First-principles data

Ge/Ce co-doped orthorhombic Pbcn Hf0.5Zr0.5O2 with 3.12% Ge and 3.12% Ce on the cation sites, zero pressure, one Hf15Zr15GeCeO64 SQS
functional: r²SCAN+rVV10
effective coordination number of Ce: 5.8
average bond length of Ce: 2.220 Å
effective coordination number of O: 2.9
average bond length of O: 2.083 Å

polar orthorhombic (Pca21) Hf0.5Zr0.5O2 with Ge on 6.25% of the cation sites and Ce on 6.25% of the cation sites, stress-free, one quasi-random Hf14Zr14Ge2Ce2O64 cell
functional: r²SCAN+rVV10
effective coordination number of Ce: 6.5
average bond length of Ce: 2.251 Å
effective coordination number of O: 3.2
average bond length of O: 2.117 Å